First-principles data

| Crystal | Case | Functional | Remark | Adsorption energy before reaction (negative if bound) [eV] | Energy change on going from the separated reactants to the separated products [eV] | ΔE_rxn from the separated reactants to the separated products, at the most favourable site found [eV] | Energy of the adsorbed products relative to the separated reactants, before desorption [eV] | E_des (product) [eV] |
|---|---|---|---|---|---|---|---|---|
| α-cristobalite SiO2(101) with 4.9 Q3 silanols (single Si-OH) per nm² | reaction O-WF5* + BH3 → O-WHF4* + BH2F (ligand swap with a co-reactant; following O-H* + WF6 → O-WF5* + HF; the grafted W is bonded to one O of the surface), 1.63 nm² cell | ωB97M-V//r2SCAN+rVV10 | not checked against measurements | -0.83 | 0.06 | -0.05 | -0.51 | 0.57 |